DFT results

r²SCAN+U gives RbCeCoO4 (space group P21/m) an energy of formation of -2.28 eV per atom.

r²SCAN predicts that Y3Co2Ga4 (space group C2/m) has a net moment of 0.00 μB per atom.

r²SCAN+U predicts that RbMnPO4 (space group P21) has a Neel temperature of 3.8 K, a mean field temperature of 18 K, a Curie Weiss temperature of -21 K, a magnon bandwidth of 1.7 meV, a fastest magnon speed of 0.46 km/s and a slowest magnon speed of 0.08 km/s.

r²SCAN gives La2Pd4InAs3 (space group P-4m2) a field gradient Vzz (La) of -5.96 ×10²¹ V/m², a field gradient's asymmetry (La) of 0.63, a quadrupole coupling size (La) of 29.7 MHz, a highest NQR line (La) of 6.10 MHz, a field gradient Vzz (In) of -14.3 ×10²¹ V/m² and a field gradient's asymmetry (In) of 0.00.

r²SCAN gives CaNi2Ga2 (space group I4/mmm) a unscreened plasma energy of free electrons of 4.84 eV, a least unscreened plasma energy over polarisations of 4.78 eV, a lowest plasmon of 13.90 eV, a plasmonic quality −ε1/ε2 at 633 nm of 0.59, a sunlight absorbed by an opaque piece of 35 % and a daylight through a 10 nm film of 36 %.

r²SCAN+U+rVV10 predicts that Na2LiMnBr6 (space group P1) has a net moment of 0.40 μB per atom.

r²SCAN+rVV10 predicts that CsBeUS4 (space group P21/m) has a quadrupole coupling size (Be) of 0.111 MHz and a highest NQR line (Be) of 0.057 MHz.

r²SCAN+rVV10 predicts that C32H30O8S2 (space group P-1) has a nearest neighbours (H–O) of 1.01 Å, a nearest neighbours (C–H) of 1.08 Å, a nearest neighbours (C–O) of 1.23 Å, a nearest neighbours (C–C) of 1.36 Å and a nearest neighbours (C–S) of 1.77 Å.

r²SCAN predicts that Na2BaOsO5 (space group Immm) has an energy of formation of -1.88 eV per atom.

r²SCAN+rVV10 gives BaTeS3 (space group Pna21) a mean Bader charge (Ba) of 1.54 e, a mean Bader charge (Te) of 1.22 e and a mean Bader charge (S) of -0.92 e.

r²SCAN predicts that ScHfIrZn (space group F-43m) has a colour CIELAB (L*) of 67, a colour CIELAB (a*) of 10, a colour CIELAB (b*) of 0.00 and a colour CIELAB (C*) of 10.

HSE06 predicts that V4O3F9 (space group C2) has a theoretical band gap of 2.00 eV.

r²SCAN+rVV10 predicts that LiReCl6 (space group C2/m) has a volume of 23.8 Å³ per atom.

r²SCAN gives SrNi2In3 (space group Cmcm) an absorption of a small sphere in water (400 to 700 nm) of 17 μm²/μm³ and an absorption of a small sphere in water (700 to 1350 nm) of 7.0 μm²/μm³.

r²SCAN gives Nb3W4Mo (space group P4/mmm) a states at Fermi level with spin-orbit coupling of 0.46 per eV per atom.

r²SCAN gives Ca3La3Ni4 (space group Amm2) a states at the Fermi level per eV per atom of its element (Ca 3d) of 0.48, a states at the Fermi level per eV per atom of its element (La 5d) of 0.93, a states at the Fermi level per eV per atom of its element (La 4f) of 0.075 and a states at the Fermi level per eV per atom of its element (Ni 3d) of 0.34.

r²SCAN + spin-orbit coupling gives Sr2Cu2TeSeF2 (space group P4mm) a r2SCAN gap with the coupling of 1.57 eV.

r²SCAN predicts that La2ZrIr4Ge3 (space group P-4m2) has a field gradient Vzz (La) of 6.58 ×10²¹ V/m², a field gradient's asymmetry (La) of 0.49, a quadrupole coupling size (La) of 32.8 MHz, a highest NQR line (La) of 6.85 MHz, a field gradient Vzz (Zr) of 4.61 ×10²¹ V/m² and a field gradient's asymmetry (Zr) of 0.00.

r²SCAN predicts that Mg5Ni6Si (space group Immm) has an interband ε2 (3 eV) of 10 and an interband ε2 (5 eV) of 5.1.

r²SCAN predicts that V8Cr2Mn (space group C2/m) has a net moment of 0.00 μB per atom.

r²SCAN predicts that NaLaRu2O8 (space group P1) has a mean Bader charge (Na) of 0.90 e, a mean Bader charge (La) of 2.26 e, a mean Bader charge (Ru) of 2.19 e and a mean Bader charge (O) of -0.94 e.

r²SCAN gives MgMoO4·H2O (space group P-1) a hole mass (at 26° from the normal to the ab plane) of 6.2 m_e, a hole mass (at 20° from a) of 13 m_e and a hole mass (at 44° from the normal to the ac plane) of 25 m_e.

r²SCAN gives ordered Hf0.25Ti0.75Ru (space group Pmmm) an interband ε2 (0.5 eV) of 14, an interband ε2 (0.75 eV) of 19, an interband ε2 (1 eV) of 18, an interband ε2 (1.25 eV) of 18, an interband ε2 (1.5 eV) of 19 and an interband ε2 (2 eV) of 36.

r²SCAN predicts that Li3Nb4O12 (space group P1) has a shear modulus of 59.3 GPa, a Young's modulus of 148 GPa, a Poisson ratio of 0.25, a density of 4.51 g/cm³, a hydrostatic bulk modulus of 95.4 GPa and a universal anisotropy index of 0.27.

r²SCAN predicts that CaLa2Ru (space group C2/m) has a mean Bader charge (Ca) of 1.06 e, a mean Bader charge (La) of 0.60 e and a mean Bader charge (Ru) of -2.24 e.

r²SCAN+rVV10 predicts that AgC2S2O6F6 (space group P-1) has an elastic constant (C24) of 1.9 GPa, an elastic constant (C25) of -0.5 GPa, an elastic constant (C26) of 0.1 GPa, an elastic constant (C34) of -1.7 GPa, an elastic constant (C35) of 2.2 GPa and an elastic constant (C36) of 0.1 GPa.

r²SCAN+rVV10 gives C22H18Cu4I4N4S2 (space group P-1) a nearest neighbours (Cu–I) of 2.61 Å.

r²SCAN gives Nb2V3Rh (space group P63/mmc) a volume of 15.1 Å³ per atom.

r²SCAN gives Sr2PdGe3 (space group Fmmm) a states at the Fermi level per eV per atom of its element (Sr 4d) of 0.31, a states at the Fermi level per eV per atom of its element (Pd 4d) of 0.25, a states at the Fermi level per eV per atom of its element (Ge 4s) of 0.013 and a states at the Fermi level per eV per atom of its element (Ge 4p) of 0.38.

r²SCAN gives La3Mg2Co (space group Cmmm) a mean Bader basin volume (La) of 30.0 Å³, a mean Bader basin volume (Mg) of 30.7 Å³ and a mean Bader basin volume (Co) of 22.8 Å³.

r²SCAN gives BaCu2SbAs (space group P4/nmm) a nearest neighbours (Cu–As) of 2.53 Å, a nearest neighbours (Cu–Sb) of 2.67 Å and a nearest neighbours (Ba–As) of 3.40 Å.

r²SCAN+U gives Ba2Tb2Mn4O11 (space group Ibam) a density of 6.94 g/cm³.